Calculated properties

Al_3/h-BN monolayer, most stable structure that is 3D or stands on the surface
functional: r2SCAN+rVV10
minimum intra-cluster Al-Al bond length: 2.49 Å
closest contact with a surface N atom: 3.23 Å
total Bader charge of the cluster: 0.05 e
sum of the Hirshfeld spin moments of the cluster atoms: 0.8 μB
cluster/support interaction energy with the isolated cluster kept at its adsorbed geometry (positive for attraction): 0.38 eV

a 2-atom Al cluster on Mo(110), lowest flat-lying form
functional: r2SCAN+rVV10
minimum intra-cluster Al-Al bond length: 2.68 Å
closest contact with a surface Mo atom: 2.55 Å
total Bader charge of the cluster: 1.01 e
sum of the Hirshfeld spin moments of the cluster atoms: 0.0 μB
cluster/support interaction energy with the isolated cluster kept at its adsorbed geometry (positive for attraction): 7.15 eV